Formula	Symmetry	System	Theory	Remark	Result
LiTiRhPb	F-43m, No. 216	-	DFT-PBEsol	-	Hill-averaged shear modulus GH 48.22 GPa; VRH Young's modulus 128.6 GPa; second-order elastic constant C11 169.9 GPa; second-order elastic constant C12 108.5 GPa; second-order elastic constant C44 65.26 GPa
AgHfPO5	C2/c, No. 15	-	DFT-PBEsol	-	electron effective mass m* 0.52 m_e
BaSrPt2Ga2Sn4	Amm2, No. 38	-	DFT-HSE06	-	bulk modulus B 68 GPa
Ag3O2	R-3m, No. 166	-	AM05	-	cell volume per atom 15.9 Å³ per atom
Rb5KO2Te	P4/mmm	-	DFT-PBEsol	doubtful: the gap is so narrow that the bands may be inverted	electron effective mass m* 0.33 m_e
CsGeSbI6	P312, No. 149	under 1 GPa	DFT-HSE06	-	cell length a 7.739 Å; cell length c 7.983 Å; density 4.367 g/cc; avg. NN distance rNN 3.067 Å; shortest bond length from Sb to its first coordination sphere 3.008 Å; maximum first-shell bond length around antimony 3.008 Å
BaBiSbO6	P312, No. 149	-	DFT-PBEsol	-	static k value 11.3
Ti3PtN	Pmmm, No. 47	-	MS-PBEl	-	density of states within about 0.2 eV of the Fermi energy 0.773 states/eV per atom
MgZn3S4	Pmm2, No. 25	-	DFT-r2SCAN	-	formation enthalpy -1.16 eV atom⁻¹
MgZn5S2Se4	Cm, No. 8	ε = -1.5% along [001], all other strain components zero	DFT-r2SCAN	-	elastic strain energy 1.969 meV atom⁻¹; uniaxial stress (tension positive) -1.912 GPa
hexagonal Co3N	-	-2.25% (11-20) biaxial strain	AM05	-	density of states within about 0.2 eV of the Fermi energy 1.216 states/eV per atom; near-EF spin polarization -39.73 %; largest single-site spin moment (m_max) 0.810 μ_B
B6Ge	R-3m, No. 166	-	PET-OMat-S (machine-learned potential)	-	formation enthalpy 0.06 eV atom⁻¹